{"formula": "CuMg30NiO32", "sg": "P4/mmm, tetragonal", "xc": "r2SCAN+U", "net moment [μB/atom]": 0.0}